FePCl (space group Pmn21) | DFT (PBE) (remark: without LO-TO splitting) | highest zone-center phonon frequency 492 cm⁻¹
ordered Mg0.8Zn0.2O (space group I4/m, tetragonal) | DFT (PBEsol) (remark: without LO-TO splitting) | highest zone-center phonon frequency 522 cm⁻¹
MoNi (space group P4/mmm, tetragonal) | DFT (PBEsol) (remark: without LO-TO splitting) | highest zone-center phonon frequency 246 cm⁻¹
IrO4W (space group Cmmm, orthorhombic) | PET-OMat-S (machine-learned potential) (remark: doubtful: it relaxed to a cell whose proportions differ from the given one's by over 8%; without LO-TO splitting) | highest zone-center phonon frequency 758 cm⁻¹
B2MnV (space group Amm2, orthorhombic) | DFT (PBEsol) (remark: without LO-TO splitting) | highest zone-center phonon frequency 814 cm⁻¹
C4MoSi3 (space group P3m1, trigonal) | DFT (PBE) (remark: without LO-TO splitting) | highest zone-center phonon frequency 818 cm⁻¹
Zn2SiO4 (space group Pbam) | rigid-ion Morse (force field) (remark: without LO-TO splitting) | highest zone-center phonon frequency 902 cm⁻¹
In3Ga2P5 (space group I-4m2) | DFT (PBE) (remark: without LO-TO splitting) | highest zone-center phonon frequency 343 cm⁻¹
CHfW (space group P3m1, trigonal) | DFT (PBE) (remark: without LO-TO splitting) | highest zone-center phonon frequency 637 cm⁻¹
GeSb2Se4 (space group R3m, rhombohedral) | DFT-LDA (remark: without LO-TO splitting) | highest zone-center phonon frequency 214 cm⁻¹
Co2AgCu (space group P4mm) | MACE-MPA-0 (machine-learned potential) (remark: without LO-TO splitting) | highest zone-center phonon frequency 225 cm⁻¹
SSeSnZn (space group R3m, rhombohedral) | rev-vdW-DF2 (remark: without LO-TO splitting) | highest zone-center phonon frequency 323 cm⁻¹
AuIn4 (space group C2/m, monoclinic) | PET-OMat-S (machine-learned potential) (remark: without LO-TO splitting) | highest zone-center phonon frequency 130 cm⁻¹
HfTiSi4 (space group Amm2) | PET-OMAD-S (machine-learned potential) (remark: without LO-TO splitting) | highest zone-center phonon frequency 446 cm⁻¹
ordered Si1.5Sn0.5C (space group P3m1, trigonal) | SevenNet-0 (machine-learned potential) (remark: without LO-TO splitting) | highest zone-center phonon frequency 823 cm⁻¹
BrKPTi (space group R3m, rhombohedral) | PET-OMat-S (machine-learned potential) (remark: without LO-TO splitting) | highest zone-center phonon frequency 282 cm⁻¹
Ge7C (space group P3m1) | DFT (PBEsol) (remark: without LO-TO splitting) | highest zone-center phonon frequency 614 cm⁻¹
ordered RuP0.5As0.5 (space group Pmn21, orthorhombic) | DFT (PBEsol) (remark: without LO-TO splitting) | highest zone-center phonon frequency 375 cm⁻¹
ordered RuGa0.5Al0.5 (space group P4/mmm, tetragonal) | DFT (PBEsol) (remark: without LO-TO splitting) | highest zone-center phonon frequency 327 cm⁻¹
WMoSe3Te (space group Pmc21) | PET-MAD-S 1.6+D3(BJ) (machine-learned potential) (remark: without LO-TO splitting) | highest zone-center phonon frequency 326 cm⁻¹
Ge2PdPt (space group Pmc21, orthorhombic) | PET-OMAD-S (machine-learned potential) (remark: without LO-TO splitting) | highest zone-center phonon frequency 241 cm⁻¹
KMnS2 (space group C2/c, monoclinic) | DFT (PBE) (remark: without LO-TO splitting) | highest zone-center phonon frequency 455 cm⁻¹
La2SbBi (space group R-3m) | PET-OMat-S (machine-learned potential) (remark: without LO-TO splitting) | highest zone-center phonon frequency 132 cm⁻¹
ordered Mg0.8Cd0.2S (space group R3m, rhombohedral) | DFT (PBE) (remark: without LO-TO splitting) | highest zone-center phonon frequency 395 cm⁻¹